When an O atom (neighbours Ga at 1.87 Å (which has 4 O), Zn at 1.99 Å (4 O), Zn at 2.05 Å (5 O), Zn at 2.06 Å (4 O)) in a-GaZnO (Ga:Zn = 1:5) (sample 5, generated by quenching, no defect introduced, smeared by 1 eV, energy axis anchored to the peak position measured for ZnO) is calculated with r²SCAN with a full core hole (remark: not checked against measurements; a learned potential made the glass), the O K-edge absorption cross section at the 1st of 3 peaks is 1.19 Mb, the peak absorption cross section at the oxygen K edge (2nd peak out of 3) is 0.97 Mb and the O K-edge absorption cross section at the 3rd of 3 peaks is 0.49 Mb.

When an In atom (bonded to 6 O; 3.74 Å from the defect) at an O vacancy (charge +2; the missing O was bonded to 4 In; nearest metals In at 2.1 Å, In at 2.2 Å, In at 2.4 Å, In at 2.7 Å and In at 3.2 Å) in a-InGaO (In:Ga = 2:1) is calculated with r2SCAN (remark: such values missed their lab check, which had only other elements; a learned potential made the glass), the C_Q(¹¹⁵In) is 278 MHz and the quadrupolar asymmetry parameter η_Q is 0.85.

When an O atom (bonded to 3 Hf at 2.11 to 2.25 Å and 1 Ta at 2.23 Å; 3.8 Å from the defect's centre; 2.2 Å into the monoclinic HfO2(001) from the electrode's outer plane) at an O vacancy (2.1 Å into the monoclinic HfO2(001) from the electrode's outer plane) in a stack of monoclinic HfO2(001) between TaC(001) electrodes is calculated with LAK ΔSCF on r²SCAN geometries (remark: atoms' shifts narrowly missed their lab check; one small model of the interface; the stack has a lower, rebuilt form; atoms move off their sites; the oxide's binding energies are probably too high), the Fermi-level-referenced O 1s binding energy (calibrated with one measured line) is 531.16 eV.

We ran r²SCAN-D4/SMD//B3LYP-D4 on the aqueous cleavage of the Ga-O bond of Ga(OH)2(H2O)-OZn(OH)(H2O)2 (a cluster model of an oxide of In, Ga, Zn or Sn, such as IGZO or ITO) by H2O2 (keeping its O-O bond) (3 further explicit waters, etchant at 1 mol/L, a path on which the metal first binds the new group) (remark: this method missed its lab check; the metal has fewer neighbors than in many solids, so may react far more easily than its film; the metal may hold too few waters; ωB97M-V's barriers on metals are below measured ones; forms with a further bridge, which can be much lower, were left out) and found that its ΔG‡ at 25 °C (maximum rise in G from the reactants or any prior minimum) is 36.7 kJ mol⁻¹ and its log10(k_Eyring/s⁻¹) per bond at 25 °C with 1 mol/L etchant is 6.4.

We ran LAK ΔSCF on r²SCAN geometries on an O atom (neighbours Ga at 1.91 Å (which has 4 O), In at 2.21 Å (6 O), In at 2.21 Å (5 O), In at 2.25 Å (5 O)) in a-InGaO (In:Ga = 3:1) (no defects, quench #8) (remark: not checked against measurements; a learned potential made the glass) and found that its core-electron binding energy shift ΔCEBE of O 1s from the O mean in the defect-free film is 0.59 eV.

When the aqueous oxidation of the Ge-Ge bond of GeH2(OH)-GeH3 (a cluster model of germanium) by H2O2 with HCl (3 further explicit waters, etchant at 1 mol/L, its parts already together, multistep oxidation) is calculated with ωB97M-V/C-PCM//B3LYP-D4 (remark: this method missed its lab check; the change with temperature is unreliable; probably too high, as this functional overestimates saddles with a long O-O bond; ωB97M-V's barriers for Ge and SiGe are far above those from measured etch rates), the lg(k/s⁻¹) per bond from Eyring theory at 80 °C and c(preassociated etchant) = 1 mol/L is -3.9.

We ran HSE06 on the Si_Hf–Si_Hf pair in HfZrO₄ (HZO) in Pc (polar orthorhombic phase, Hf and Zr in alternate (001) planes, charge -1, spin 1/2, about C1 symmetry, nucleus: O with 2 Zr at 2.09 to 2.31 Å and 2 Hf at 2.18 to 2.27 Å, 3.91 Å from the atom with the most spin) (remark: this charge is never the stable one) and found that its atomic p spin population ρ_p (PAW sphere) is 0.005 electrons.

When a parallel bilayer of MoSi₂N₄ sliding from AbBcBbA BcCaCcB to AbBcBbA CaAbAaC stacking (1 GPa out-of-plane compression, bottom-to-top site notation, anions capitalized) is calculated with r²SCAN+rVV10 (remark: not checked against measurements), the a (constrained to the monolayer lattice constant a_ML) is 2.891 Å, the change in the electrostatic potential offset (upper vacuum plateau minus lower) is -318.7 mV, the switchable 2D polarization (half the absolute change in out-of-plane dipole moment per unit area) is 1.411 pC/m, the activation energy for interlayer sliding is 16.02 meV per unit cell, the E_barrier/A for interlayer sliding is 2.214 meV/Å² and the critical shear stress for interlayer sliding is 665 MPa.

We ran r²SCAN+rVV10//rev-vdW-DF2 on the elementary step CH₃CHCH₂* + * → CH₂CHCH₂* + H* on Ni₂Al₃(101̄1) with Al termination (remark: the same calculation in rev-vdW-DF2 missed its lab check) and found that its E_TS − E_IS, with the adsorbed reactant as initial state is 1.07 eV and its E_a,app (from the gas-phase reactant) is -0.59 eV.

We ran LAK on r²SCAN geometries on an O atom (bonded to 2 In and 1 Zn at 1.88 to 2.13 Å) in amorphous oxide with a metal composition of In:Ga:Zn = 3:1:1 (no defects, quench #8) (remark: such values missed their lab check; a learned potential made the glass) and found that its ¹⁷O quadrupolar coupling constant C_Q is 4.06 MHz.

We ran r²SCAN with half a core hole on an O atom (neighbours Ga at 1.87 Å (which has 4 O), Zn at 1.97 Å (4 O), Zn at 2.05 Å (4 O), Zn at 2.07 Å (4 O)) in a-GaZnO (Ga:Zn = 1:1) (sample 7, generated by quenching, no defect introduced, smeared by 1 eV, energy axis anchored to the peak position measured for ZnO) (remark: not checked against measurements; a learned potential made the glass) and found that its σ_peak of the O K-edge absorption (single peak) is 1.59 Mb.

When AlHF₂ on Pt(111) is calculated with detailed balance with unit sticking on r²SCAN+rVV10//rev-vdW-DF2 (remark: the same calculation in rev-vdW-DF2 missed its lab check on binding energies), the log10 of the desorption rate constant in s⁻¹ at 200 °C is 2.9, the log10 of the desorption rate constant in s⁻¹ at 300 °C is 5.1 and the log10 of the desorption rate constant in s⁻¹ at 400 °C is 6.6.

When the point defect Mn_Ti in rutile (titanium dioxide) (total magnetic moment 4 μB for q = -1 and 5 μB for q = -2) is calculated with HSE06 + one-dimensional multiphonon theory (remark: the carrier changes its orbital on the way; depends on the cell's size; from an extrapolated curve; such values missed their lab check badly, and real capture can be far faster), the direct non-radiative multiphonon capture cross-section for electrons at 300 K, defect initially in charge state -1 is 1.4e-15 cm², the direct non-radiative multiphonon capture cross-section for electrons at 150 K, defect initially in charge state -1 is 2e-15 cm², the direct non-radiative multiphonon capture cross-section for electrons at 450 K, defect initially in charge state -1 is 1.1e-15 cm², the electron capture coefficient C_n at 300 K by direct multiphonon capture, initial charge state -1 is 1.7e-08 cm³/s and the local Arrhenius activation energy of the electron-capture cross-section σ_n at about 300 K, trap charge -1 before capture is -0.02 eV.

We ran RPBE//rev-vdW-DF2 on the Si₃H₈* → SiH₃SiH₂* + SiH₃* step on Si-terminated C54 TiSi₂(111) at an F pre-coverage of 15.4 nm⁻² (1.36 nm² of surface per periodic cell) (remark: the surface itself rearranges; the layer rearranges into a lower form than its reference; an adsorbed state may be short-lived; it may split as it lands; the layer has a lower arrangement that the search missed; counts from the reactant's rearranged layer; the top may be too high, as its layer is in a higher form than the reactant's; may include a further rebuilding of the surface; only an estimate, as no saddle converged; the reactant is unbound in this method, so this means little) and found that its E_TS − E_IS, with the adsorbed reactant as initial state is 3.90 eV.

We ran HSE06 on an As vacancy near the heterointerface of In₀.₅Ga₀.₅P grown pseudomorphically on GaAs(001) (d = 2.1 Å from interface 1 into GaAs, NN: 4 Ga) (remark: one site in one model; this method missed its lab check; includes rebonding) and found that its total mass-weighted displacement, +1/-1 is 13.8 amu^½ Å.

We ran PBEsol on HSE06 geometries on Sc on Zr's site next to interstitial H in monoclinic ZrO2 in P21/c (charge +1, spin 1/2, about C1 symmetry, nucleus: Sc with 7 O at 2.11 to 2.27 Å and 1 H at 2.28 Å, part of the defect, 2.27 Å from the atom with the most spin) (remark: a lower, rearranged state exists) and found that its spin-up minus spin-down electron count in the atom's Voronoi cell is -0.008 electrons.